Simulation summary

strontium digallide (P6/mmm); DFT-PBEsol; lattice constant a 4.315 Å; lattice constant c 4.710 Å; density 4.964 g/cm³; mean distance to the nearest neighbour 2.804 Å; shortest distance from Ga to its first shell of neighbours 2.491 Å; longest distance from Ga to its first shell of neighbours 2.491 Å; vs expt.: a = 4.344, c = 4.732 Å (AlB2 type)
Ga4Al2N3P3 (Cm), under biaxial strain of -4.5% in the (100) plane, other dimensions fixed; DFT-PBEsol; density of states within about 0.4 eV of the Fermi level 0.034 states/eV per atom; energy relative to the unstrained cell 56.42 meV/atom; mean in-plane stress, positive in tension -14.36 GPa